crystal  symmetry  system  method  result
ZrPbSi2O8(100) surface  I-4m2, no. 119  -  r²SCAN+rVV10  semilocal IP 8.13 eV; CBM depth below vacuum (semi-local functional) 6.21 eV
Cu: the Cu(111) surface with 1 Cl, 2 Cu and 1 S added, structure 3a6598  -  -  Ours   (PBEsol)  E − E_start 0.26 eV
Cs3SbO4  Pmmn, no. 59  -  HSE06 hybrid DFT  calculated VBM–CBM gap 4.5 eV
BiPbF5  Pm, no. 6  -  r2SCAN meta-GGA  calculated minimum direct band gap 5.30 eV
Si:Ga (N_Ga = 10^19.47 cm⁻³, T_growth = 900 °C)  -  -  Ours   (r²SCAN)  log₁₀(p/cm⁻³) 19.47; dopant supersaturation -0.258 eV
SiO2: α-quartz with 1 F and 2 H added, in charge state −1, structure eec4d7  -  -  Ours   (PBEsol)  E − E_start -0.43 eV
Se-doped Al48N48 under +0.9% strain  -  -  HSE (32% exact exchange)  excess energy over the unstrained binary constituents -2 meV per cation
InAsO3  R-3  -  HSE06 hybrid DFT  calculated VBM–CBM gap 1.2 eV
Pd5Ba  P6/mmm, no. 191  hydrogen interstitial defect  BEEF-vdW  binding energy Eb of one inserted H atom 0.03 eV; excess volume of the cell with one added H atom over the pristine cell 4.5 Å^3; change in total magnetization of the cell upon insertion of one H atom 0.00 μ_B
SnSe grown at 700 °C (anion share 1) with Na at a doping level of 10^18.85 cm⁻³  -  -  VASP (PBEsol with hybrid band edges)  log₁₀(p/cm⁻³) 19.77; common logarithm of the compensating charge per cubic centimetre 15.96; dopant supersaturation -0.487 eV
SrCuPS4  Ama2  -  r2SCAN meta-GGA  mean atomic volume 22 Å³ per atom
Si: the Si(001) surface with 1 Cl, 1 P and 4 H added, structure af28bd  -  -  Ours   (PBEsol)  E − E_start -4.57 eV